Calculated properties

Calculations on Pt on Rh's site at the coherent twin boundary on (111) in Rh (space group Fm-3m) with r²SCAN (remark: not checked against measurements) yield a ΔE_seg (site adjacent to the fault plane, nearest position, negative = segregation favored) of 0.019 eV and a minimum segregation energy among sites near the fault, negative if attractive of 0.017 eV.
With r2SCAN ΔSCF on r2SCAN+rVV10 geometries, we obtain for a surface Si atom (bonded to 3 N, and to O of the adsorbate; 2.3 Å below the adsorbate-free surface's top heavy atom) beside reacted RuCpEt(CO)2 (inserted into a surface Si-N bond) on amorphous Si3N4 bearing 4.3 NH2 groups and 4.3 NH groups per square nanometer (surface coverage 0.86 nm⁻²) (remark: its lab check passed, but had no case like this; one small patch, and a learned potential made the glass; the surface is metastable, as it has a lower form; other products may be lower) an E_B(Si 2p3/2) (adsorbate-free surface E_vac = 0, calibrated to one experimental line) of 105.32 eV, a Si 2p3/2 binding energy shift relative to the substrate peak of 0.08 eV, an initial-state part of BE(Si 2p3/2) − BE(substrate Si 2p3/2) of 0.02 eV and a Si 2p3/2 final-state shift vs. the substrate line of 0.06 eV.
Calculations on aqueous [NbF4(OH)(H2O)] (octahedral, singlet) with ωB97M-V/SMD//B3LYP-D4 with 12 explicit outer waters (remark: a species often fell apart among outer waters) yield a total IAO charge on the outer water molecules of 0.29 e.
With rev-vdW-DF2, we obtain for surface-bound CH3CH(CH3)NC(CH2)NCH(CH3)CH3 on silicon-terminated NiSi2(111) a net Bader charge of the adsorbate of -2.20 e, a Δφ on adsorption at 1.54 nm² per adsorbate of -0.61 eV and a highest-frequency harmonic mode of the adsorbate of 3039 cm^-1.